a Si vacancy near the interface of a Hf0.5Zr0.5O2/SiO2 stack on Si(001) (7.2 Å into the Si from interface 1, the upper (001) face of Si against SiO2, at a site bonded to 4 Si) was studied in HSE (remark: one site in one model; a nearby site is lower; a lower state of another sort isn't counted; this method missed its lab check), where its effective correlation energy U (negative for negative-U behavior), charge state +1 equals 0.36 eV.

Within HISS, interstitial O near the interface of amorphous Al2O3 on amorphous InGaZn4O7 (0.1 Å into the amorphous Al2O3 from interface 1, bonded to 2 O at charge +2, bonded to 2 Al + 3 Zn at charge -2) (remark: one site in one model; includes a wider rearrangement of the stack; the defect moves or rebonds away from this site; not converged with the cell's size; the same calculation in HSE06 missed its lab check) is found to have an effective correlation energy U (negative for negative-U behavior), charge state -1 of -0.67 eV.

Within TASK, the C interstitial near the SiO2/Si(001) interface (model 2) (1.3 Å into the Si from interface 1, bonded to 3 Si at charge +1, bonded to 3 Si at charge -2) (remark: one site in one model; its rebonding leaves an atom further out short of a bond; the same calculation in HSE06 missed its lab check) is found to have an effective correlation energy U (negative for negative-U behavior), charge state -1 of 0.16 eV.

Within HISS, near-interface O interstitial in HfO2/Si(001) (0.9 Å into the Si from interface 2, the lower (001) face of Si against HfO2, bonded to 2 Si at charge 0, bonded to 2 Si at charge -2) (remark: one site in one model; its rebonding leaves an atom further out short of a bond; the defect moves or rebonds away from this site; the same calculation in HSE06 missed its lab check) is found to have an effective correlation energy U (negative for negative-U behavior), charge state -1 of -4.49 eV.

C_i near the Al2O3/4H-SiC(0001) interface (1.0 Å into the amorphous Al2O3 from interface 1, the Si face, (0001), of 4H-SiC against Al2O3, bonded to 1 O + 1 Si at charge +2, bonded to 1 Al + 1 H + 1 O + 1 Si at charge -2) was studied in HISS (remark: one site in one model; includes a wider rearrangement of the stack; the defect moves or rebonds away from this site; the same calculation in HSE06 missed its lab check), where its effective correlation energy U (negative for negative-U behavior), charge state 0 equals 0.73 eV.

a germanium vacancy close to the interface between SiO2 and Si0.75Ge0.25(001) strained to the Si lattice constant (2.1 Å into the Si0.75Ge0.25 from interface 1, at a site bonded to 1 Ge + 3 Si) was studied in r²SCAN (remark: one site in one model; the defect moves or rebonds away from this site; includes a wider rearrangement of the stack; its rebonding leaves an atom further out short of a bond; the same calculation in HSE06 missed its lab check), where its effective correlation energy U (negative for negative-U behavior), charge state 0 equals 0.55 eV and its effective correlation energy U (negative for negative-U behavior), charge state -1 equals 0.67 eV.

the Ga_Si substitutional defect near the Si3N4/GaN interface, polar-face model (1.7 Å into the amorphous Si3N4 from interface 1, the Ga face, (0001), of GaN against Si3N4, at a site bonded to 4 N) was studied in r²SCAN (remark: one site in one model; involves a charge at which the stack's own anions bond to each other; the same calculation in HSE06 missed its lab check), where its effective correlation energy U (negative for negative-U behavior), charge state 0 equals 0.68 eV.

an O vacancy near the interface of SiO2 on relaxed Si0.5Ge0.5(001) (3.1 Å into the amorphous SiO2 from interface 1, at a site bonded to 2 Si) was studied in r²SCAN (remark: one site in one model; not converged with the cell's size; the same calculation in HSE06 missed its lab check), where its effective correlation energy U (negative for negative-U behavior), charge state +1 equals -1.86 eV.

Within r²SCAN, aluminum vacancy near the Al2O3/Al0.25Ga0.75N(0001) interface (4.1 Å into the Al0.25Ga0.75N from interface 2, the N face, (000-1), of Al0.25Ga0.75N against Al2O3, at a site bonded to 4 N) (remark: one site in one model; a broken-symmetry spin state; the same calculation in HSE06 missed its lab check) is found to have an effective correlation energy U (negative for negative-U behavior), charge state 0 of 0.82 eV.

the N_O substitutional defect near the SiO2/Al0.25Ga0.75N interface, polar-face model (2.5 Å into the amorphous SiO2 from interface 2, the N face, (000-1), of Al0.25Ga0.75N against SiO2, at a site bonded to 2 Si) was studied in HSE (remark: one site in one model; this method missed its lab check), where its effective correlation energy U (negative for negative-U behavior), charge state 0 equals 0.99 eV.

Within TASK, O interstitial near the amorphous ZrO2/amorphous Al2O3 interface (4.4 Å into the amorphous ZrO2 from interface 2, bonded to 2 O + 1 Zr at charge +2, bonded to 3 Zr at charge -2) (remark: one site in one model; the same calculation in HSE06 missed its lab check) is found to have an effective correlation energy U (negative for negative-U behavior), charge state +1 of 0.83 eV and an effective correlation energy U (negative for negative-U behavior), charge state 0 of 0.78 eV.

Within TASK, a Si vacancy near the interface of SiO2 on the polar faces of 4H-SiC (model 3) (5.8 Å into the 4H-SiC from interface 1, the Si face, (0001), of 4H-SiC against SiO2, at a site bonded to 4 C) (remark: one site in one model; the defect moves or rebonds away from this site; the same calculation in HSE06 missed its lab check) is found to have an effective correlation energy U (negative for negative-U behavior), charge state -1 of 0.99 eV.